Simulation summary

Crystal, Case, Method, "Sb–O(carboxy) bond length, shortest [Å]", max r(Sb–O) for bound carboxyl O [Å], r(Sb-OH) [Å], Distance between antimony and the coordinated water oxygen [Å]
[Sb(C2O4)(OH)(H2O)]⁰(aq), "distorted seesaw, singlet, ligand bound by 2 carboxyl O; ligand, in any protonation state: oxalate", B3LYP-D4/C-PCM with no outer waters, 2.111, 2.161, 1.992, 2.412